gaseous W(NO) (name: nitrosyltungsten) was studied in ωB97X-D3(BJ) (remark: a ground state's spin is unsure), where its Hirshfeld charge on the W atom equals 0.33 e, its Hirshfeld charge on the nitrosyl ligand equals -0.33 e, its Hirshfeld spin population on the W atom equals 3.70 and its Hirshfeld spin population on the nitrosyl ligand equals -0.70.
Within ωB97M-V//r²SCAN+rVV10, the reaction Sn* + 4 F* + 4 CH4(g) → Sn vacancy + Sn(CH3)4(g) + 4 HF(g) at a top Sn atom (originally bonded to 5 O and 1 F) on rutile SnO<sub>2</sub>(110) fluorinated to a coverage of 9.3 F atoms/nm² (1.29 nm² cell) (remark: r2SCAN+rVV10 missed its lab check on which materials etch; sensitive to the slab's thickness; the last uptake includes an O atom's return to its site) is found to have an overall reaction energy per atom removed of 8.91 eV.
the gas-phase dissociative ionization e⁻ + i-C3F7OCH3 → CF3CF(O)CF3 + CH3⁺ + 2 e⁻ (parent molecule: heptafluoroisopropyl methyl ether) was studied in PBE0-D3(BJ)//ωB97X-D3(BJ), where its thermochemical threshold energy at 0 K equals 13.50 eV.
The reaction Ta-O + H2O → Ta-OH + H-O of one molecule with one Ta-O bond in non-crystalline Ta<sub>2</sub>O<sub>5</sub> (at one 1.85 Å bond picked for a low transition state, with the attacked Ta bonded to 5 O, and the leaving O to 2 Ta at an angle of 134° to the bond, in the product) was studied in r²SCAN+rVV10 (remark: a learned potential made the glass; other bonds change too; the attacked bond doesn't fully break), where its distance from the attacked Ta to the leaving O equals 2.02 Å, its distance from the attacked Ta to the molecule's O equals 2.11 Å, its distance from the molecule's O to the transferred H equals 2.35 Å and its distance from the leaving O to the transferred H equals 0.98 Å.
Within rev-vdW-DF2, the decomposition of surface-bound CF<sub>4</sub> to surface-bound CF<sub>3</sub> and fluorine adatom on Ru(0001) (remark: this method missed its lab check) is found to have an activation barrier from the adsorbed reactant of 1.60 eV and an energy of the transition state relative to the gas-phase reactant of 1.45 eV.
Within LAK on r²SCAN geometries, an O atom (bonded to 1 In, 1 Ga and 2 Zn; to 1 In, 1 Ga and 1 Zn without the defect; 2.79 Å from the defect) at an O vacancy (charge +2; the missing O was bonded to 1 In, 1 Ga and 1 Zn; nearest metals In at 1.8 Å, Zn at 2.1 Å, Ga at 2.5 Å, Zn at 2.8 Å and Zn at 3.1 Å) in low-density a-InGaZnO<sub>4</sub> model with ρ = 5.24 g·cm⁻³ (remark: such values missed their lab check; a learned potential made the glass; includes a lasting rearrangement of the glass) is found to have a quadrupole coupling C_Q of ¹⁷O of -2.63 MHz.
Within ωB97M(2)//PBE0-D3(BJ), the gas-phase reaction Hf(NMe2) → Hf + NMe2 (remark: not checked against measurements; spin-orbit coupling is treated only roughly) is found to have a bond dissociation enthalpy at 298 K of 353.1 kJ/mol.
an adsorbed Ir monomer on Ta(110) stretched biaxially by 1.5% was studied in RPBE (remark: the same calculation in r2SCAN+rVV10 missed its lab check on metal adatoms), where its adsorption energy from the free atom (negative if bound) equals -7.630 eV.